monoclinic SnLiCsBr₄Cl₂ [C2, #5] ((001) biaxial strain, ε = -3%) was studied in r²SCAN, where its energy relative to the unstrained cell equals 5.193 meV/atom and its mean in-plane stress, positive in tension equals -0.814 GPa.
Within r²SCAN+rVV10, tetragonal ordered Cs₀.₅K₀.₅InPb [P4mm, #99] (shear strain of +1.12% between the [100] and [001] directions) is found to have an energy relative to the unstrained cell of 0.069 meV/atom and a shear stress of 0.056 GPa.
K2Na2TiTe4 [C222] (+2% biaxial strain in the (100) plane, other dimensions held) was studied in MACE-MPA-0+D3(BJ) (machine-learned potential), where its energy relative to the unstrained cell equals 2.581 meV/atom and its mean in-plane stress, positive in tension equals 0.509 GPa.
Within r²SCAN, trigonal AlGaInAs₃ [P3m1, #156] (under uniaxial strain of +1.5% in the [0001] direction) is found to have an energy relative to the unstrained cell of 2.114 meV/atom and a uniaxial stress, positive in tension of 1.873 GPa.
Within PET-OMAD-S (machine-learned potential), tetragonal Mo₄W₅ [I4/mmm, #139] ((100) biaxial strain, ε = -3%) is found to have an energy relative to the unstrained cell of 42.13 meV/atom and a mean in-plane stress, positive in tension of -15.20 GPa.
tetragonal Hf₂Ge [I4/mcm, #140] (+4.5% uniaxial deformation along [100], cell otherwise fixed) was studied in HSE, where its energy relative to the unstrained cell equals 28.73 meV/atom and its uniaxial stress, positive in tension equals 10.34 GPa.
Au5Sn [R32] (+0.75% uniaxial strain along [0001]) was studied in r²SCAN+D3(BJ)-ATM+SOC (remark: doubtful: the k-mesh, or the interpolation on it, may be too coarse), where its energy relative to the unstrained cell equals 0.371 meV/atom and its uniaxial stress, positive in tension equals 0.861 GPa.
orthorhombic PtCs₂Cl₂Br₂ [Pmm2, #25] ((001) biaxial strain, ε = -3%) was studied in rev-vdW-DF2, where its energy relative to the unstrained cell equals 5.950 meV/atom and its mean in-plane stress, positive in tension equals -0.849 GPa.
Within GGA-PBEsol, monoclinic Nb₂CaO₆ [C2/m, #12] ((001) biaxial strain, ε = -1%) is found to have an energy relative to the unstrained cell of 1.835 meV/atom and a mean in-plane stress, positive in tension of -2.149 GPa.
zincblende MgSe ((001) biaxial strain, ε = +0.8%) was studied in GGA-PBEsol, where its energy relative to the unstrained cell equals 0.395 meV/atom and its mean in-plane stress, positive in tension equals 0.312 GPa.
Within r²SCAN, SrSnO3 [Cmcm] (+1.6% uniaxial strain along [100]) is found to have an energy relative to the unstrained cell of 3.198 meV/atom and a uniaxial stress, positive in tension of 4.795 GPa.
tetragonal scheelite VBiO₄ (+2% uniaxial deformation along [001], cell otherwise fixed) was studied in LDA, where its energy relative to the unstrained cell equals 2.844 meV/atom and its uniaxial stress, positive in tension equals 3.566 GPa.
orthorhombic AgHSe [Aem2, #39] (biaxially strained by +3% in the (100) plane, cell otherwise fixed) was studied in SCAN+rVV10, where its energy relative to the unstrained cell equals 3.236 meV/atom and its mean in-plane stress, positive in tension equals 0.924 GPa.
rhombohedral Hg₄CdMg₂S₇ [R3m, #160] (biaxially strained by +1.5% in the (0001) plane, cell otherwise fixed) was studied in AM05, where its energy relative to the unstrained cell equals 4.552 meV/atom and its mean in-plane stress, positive in tension equals 1.885 GPa.
Within PET-MAD-S 1.6+D3(BJ) (machine-learned potential), cubic perovskite ZrBaO₃ (under uniaxial strain of +2% in the [001] direction) is found to have an energy relative to the unstrained cell of 5.025 meV/atom and a uniaxial stress, positive in tension of 5.267 GPa.
monoclinic V₂HfSrO₈ [C2/m, #12] (under uniaxial strain of +0.75% in the [001] direction) was studied in r²SCAN, where its energy relative to the unstrained cell equals 0.228 meV/atom and its uniaxial stress, positive in tension equals 0.646 GPa.
Within PET-MAD-S 1.6 (machine-learned potential), B1 TiC (+1.5% uniaxial deformation along [001], cell otherwise fixed) is found to have an energy relative to the unstrained cell of 3.337 meV/atom and a uniaxial stress, positive in tension of 6.857 GPa.
Within SevenNet-0 (machine-learned potential), monoclinic BiAlO₃ [C2/m, #12] ((001) biaxial strain, ε = +2%) is found to have an energy relative to the unstrained cell of 4.594 meV/atom and a mean in-plane stress, positive in tension of 2.978 GPa.
orthorhombic Sn₃Si₂Ge [Imm2, #44] ((001) biaxial strain, ε = -1%) was studied in GGA-PBEsol, where its energy relative to the unstrained cell equals 1.747 meV/atom and its mean in-plane stress, positive in tension equals -1.033 GPa.
orthorhombic ZnCa₃O₄ [Cmmm, #65] (-2.4% uniaxial deformation along [001], cell otherwise fixed) was studied in LDA, where its energy relative to the unstrained cell equals 5.627 meV/atom and its uniaxial stress, positive in tension equals -6.279 GPa.
monoclinic ordered Sn₀.₅Ge₀.₅Se₂ [C2/m, #12] ((100) biaxial strain, ε = -0.75%) was studied in r²SCAN+D3(BJ), where its energy relative to the unstrained cell equals 1.296 meV/atom and its mean in-plane stress, positive in tension equals -1.134 GPa.
Within MACE-MPA-0 (machine-learned potential), tetragonal Rb₂SeCl₄IBr [I4mm, #107] (shear strain of +2.25% between the [100] and [001] directions) (remark: doubtful: the cells may differ in a second way, such as a distortion that only some of them made, so their differences needn't come from the stated change) is found to have an energy relative to the unstrained cell of -2.328 meV/atom and a shear stress of 0.034 GPa.
greenockite (CdS) ((0001) biaxial strain, ε = +4.5%) was studied in r²SCAN, where its energy relative to the unstrained cell equals 27.26 meV/atom and its mean in-plane stress, positive in tension equals 3.800 GPa.
Within GGA-PBEsol, orthorhombic PbCsBr₃ (under uniaxial strain of +0.8% in the [001] direction) is found to have an energy relative to the unstrained cell of 0.125 meV/atom and a uniaxial stress, positive in tension of 0.135 GPa.
monoclinic HfK₂Cl₂I₄ [C2/m, #12] (under uniaxial strain of -2.4% in the [001] direction) was studied in r²SCAN, where its energy relative to the unstrained cell equals 1.575 meV/atom and its uniaxial stress, positive in tension equals -0.570 GPa.
tetragonal B₃N₂As [I-4m2, #119] (under uniaxial strain of +2.25% in the [110] direction) was studied in GGA-PBEsol, where its energy relative to the unstrained cell equals 5.463 meV/atom and its uniaxial stress, positive in tension equals 9.856 GPa.
rhombohedral HgCaCl₂ [R-3m, #166] (shear strain of +1.12% between the [0001] and [11-20] directions) was studied in GGA-PBEsol, where its energy relative to the unstrained cell equals 0.017 meV/atom and its shear stress equals 0.015 GPa.
BaSi2 [P4332] (-1% biaxial strain in the (111) plane) was studied in LDA, where its energy relative to the unstrained cell equals 2.148 meV/atom and its mean in-plane stress, positive in tension equals -1.460 GPa.
Within LAK, wurtzite InAs [P63mc] (-0.8% uniaxial strain along [0001]) is found to have an energy relative to the unstrained cell of 0.796 meV/atom and a uniaxial stress, positive in tension of -0.960 GPa.
MgLaCuP2 [P3m1] (-1.6% biaxial strain in the (11-20) plane) was studied in OFR2, where its energy relative to the unstrained cell equals 5.626 meV/atom and its mean in-plane stress, positive in tension equals -2.763 GPa.
trigonal BiTeF [P3m1, #156] (under uniaxial strain of -0.8% in the [11-20] direction) was studied in r²SCAN+D3(BJ), where its energy relative to the unstrained cell equals 0.343 meV/atom and its uniaxial stress, positive in tension equals -0.548 GPa.
tetragonal Cu₂SrO₂ [I4₁/amd, #141] ((001) biaxial strain, ε = +1.5%) was studied in rigid-ion Morse (force field) (remark: doubtful: it relaxed to a cell whose proportions differ from the given one's by over 8%), where its energy relative to the unstrained cell equals 1.718 meV/atom and its mean in-plane stress, positive in tension equals 1.292 GPa.